Calculations on half-Heusler IrNbGe (-3% [111] uniaxial strain) with r2SCAN50 yield a theoretical minimum direct energy gap of 4.304 eV.

Calculations on ordered Sc0.5Al0.5N [No. 160] with DD-PBE0 yield a theoretical minimum direct energy gap of 4.420 eV.

With SCAN, we obtain for ordered Ga0.2Al0.8N [No. 71] (pressure: 3 GPa) a theoretical minimum direct energy gap of 4.170 eV.

Calculations on PtSn2S3Se3 [No. 156] (-2.4% [0001] uniaxial strain) with mTASK yield a theoretical minimum direct energy gap of 1.853 eV.

With DFT-HSE06, we obtain for CdGaAsS [R3m] (-2% biaxial strain in the (0001) plane) a theoretical minimum direct energy gap of 1.469 eV.

With DFT-HSE06, we obtain for KScPo2 [P63/mmc] a theoretical minimum direct energy gap of 1.960 eV.

With DFT-PBEsol, we obtain for CaCu2GeTe4 [No. 121] (-2.4% (100) biaxial strain, out-of-plane dimension fixed) a theoretical minimum direct energy gap of 0.848 eV.

Calculations on CuNa2PS4 [No. 121] with TASK yield a theoretical minimum direct energy gap of 2.357 eV.